Calculated properties

When monoclinic LiCm2IrO6 [P2_1/c] is calculated with r²SCAN, the O 2p electron count per atom (filled states) is 4.9 and the DOS-weighted average of E − EF over occupied O 2p states is -3.84 eV.
When Sr2CuZn3 [Fmmm] is calculated with r²SCAN, the Cu 3d electron count per atom (filled states) is 9.9, the DOS-weighted average of E − EF over occupied Cu 3d states is -2.91 eV, the Zn 3d electron count per atom (filled states) is 10 and the DOS-weighted average of E − EF over occupied Zn 3d states is -7.41 eV.
We ran r2SCAN+U on Ba3Mn2TiO9 [P63/mmc] and found that its O 2p electron count per atom (filled states) is 5.1 and its occupied O 2p band centre relative to the VBM is -2.13 eV.
We ran r2SCAN+rVV10 on triclinic C6H6CdN10O2S [P-1] and found that its N 2p electron count per atom (filled states) is 3.3, its occupied N 2p band centre relative to the VBM is -4.69 eV, its H 1s electron count per atom (filled states) is 0.7, its occupied H 1s band centre relative to the VBM is -7.27 eV, its S 3p electron count per atom (filled states) is 1.4 and its occupied S 3p band centre relative to the VBM is -8.94 eV.
We ran r2SCAN+rVV10 on triclinic C15H12N6OPbS2 [P-1] and found that its S 3p electron count per atom (filled states) is 4.3 and its occupied S 3p band centre relative to the VBM is -1.70 eV.
We ran r²SCAN on tetragonal Mg1 Pt1 Sc2 [P4/mmm] and found that its Sc 3d electron count per atom (filled states) is 1.9, its DOS-weighted average of E − EF over occupied Sc 3d states is -2.00 eV, its Pt 5d electron count per atom (filled states) is 9.0 and its DOS-weighted average of E − EF over occupied Pt 5d states is -3.84 eV.
We ran r²SCAN on tetragonal In2 La3 Zn1 [P4/mmm] and found that its La 5d electron count per atom (filled states) is 2.3, its DOS-weighted average of E − EF over occupied La 5d states is -1.59 eV, its La 4f electron count per atom (filled states) is 0.1, its DOS-weighted average of E − EF over occupied La 4f states is -0.90 eV, its Zn 3d electron count per atom (filled states) is 9.9 and its DOS-weighted average of E − EF over occupied Zn 3d states is -7.11 eV.
When triclinic B4 O12 Sc3 Yb1 [P-1] is calculated with r²SCAN, the B 2p electron count per atom (filled states) is 1.0, the occupied B 2p band centre relative to the VBM is -4.65 eV, the O 2p electron count per atom (filled states) is 4.9 and the occupied O 2p band centre relative to the VBM is -2.91 eV.